## Co1 Pa2 S6 in P2_1/c
DFT-r2SCAN results
centroid of the occupied S 3p PDOS (E_VBM = 0): -3.28 eV

## Pd2 Sb1 Sn1 in Pmma
DFT-r2SCAN results
optical dielectric constant (real part, 633 nm): -13
optical dielectric constant (imaginary part, 633 nm): 17

## Cl8 Cs1 Mn1 Pb2 in P-1
r2SCAN+U+rVV10 results
effective mass of electrons: 39.00 m₀

## Ca1 Cu2 Zn5 in Immm
DFT-r2SCAN results
unscreened Drude plasma frequency ħω_p: 6.86 eV
lowest unscreened intraband plasma energy over electric-field directions: 6.52 eV
lowest plasmon energy ħω_pl: 11.36 eV
plasmonic figure of merit −ε′/ε″ at 633 nm: 2.0
solar absorptivity of the opaque material: 17 %
VLT (10 nm film): 32 %

## C18H8O2S2 in P2_1/c
r2SCAN+rVV10 results
first-neighbor distance r(C–H): 1.08 Å
first-neighbor distance r(C–O): 1.23 Å
C–C nearest-neighbor distance: 1.37 Å
first-neighbor distance r(C–S): 1.69 Å

## skutterudite Ge3Ir2Se3
DFT-r2SCAN results
bulk-to-shear modulus ratio: 1.56
longitudinal elastic wave velocity (v_l): 5.05 km/s
transverse speed of sound: 2.97 km/s
average elastic wave velocity v_m: 3.29 km/s
Debye temperature θ_D: 361 K
minimal lattice thermal conductivity (k_min): 0.83 W m-1 K-1

## Cr2 S9 V4 in C2/c
DFT-r2SCAN results
μ_Cr: 2.83 Bohr magnetons

## Ca2 Sc1 Y1 in P4mm
DFT-r2SCAN results
net spin moment: 0.2 μB/atom

## Bi4 Ni1 Pd2 in C2/m
DFT-r2SCAN results
hyperbolic bandwidth: 0.00 eV
average imaginary part of the interband relative permittivity (800–2500 nm): 60

## Co1 In2 Mg1 in Cmcm
DFT-r2SCAN results
DOS(E_F): 0.29 per eV per atom

## Mo2 O13 V4 in P1
r2SCAN+U results
3d orbital population per V atom (occupied states): 3.1
centroid of the occupied V 3d PDOS (E_VBM = 0): -3.44 eV
4d orbital population per Mo atom (occupied states): 3.4
centroid of the occupied Mo 4d PDOS (E_VBM = 0): -7.00 eV
2p orbital population per O atom (occupied states): 4.8
centroid of the occupied O 2p PDOS (E_VBM = 0): -5.02 eV

## LaCuZnIn in F-43m
DFT-r2SCAN results
unscreened Drude plasma frequency ħω_p: 5.60 eV
lowest plasmon energy ħω_pl: 12.73 eV
plasmonic figure of merit −ε′/ε″ at 633 nm: 0.61
solar absorptivity of the opaque material: 38 %
VLT (10 nm film): 29 %
average imaginary part of the interband relative permittivity (800–2500 nm): 22